DFT results

CoLiC₄O₄ in P4̄3m, point defect B_C, 25% B doping
functional: AM05
net spin moment of the cell: 0.969 μB
largest spin moment on one atom: 0.479 μB

BiSbSeTe₂, point defect Ge_Sb in a sheet, sublattice concentration 1/7
functional: r2SCAN
remark: doubtful: the moment doesn't fit the electron count, so bands are partly filled on this k-mesh
net spin moment of the cell: 0.509 μB
largest spin moment on one atom: 0.059 μB

Ta₃NaK₂O₉ in P3̄m1, point defect Va_Ta× (site 1 of 2), calculated in a cell of 45 atoms
functional: r2SCAN+D3(BJ)-ATM
net spin moment of the cell: 1 μB
largest spin moment on one atom: 0.164 μB

NaTlO in Pmmn, Pb substituting for Tl, 1 in 8
functional: TPSS
remark: doubtful
net spin moment of the cell: 0.000 μB
largest spin moment on one atom: 0.000 μB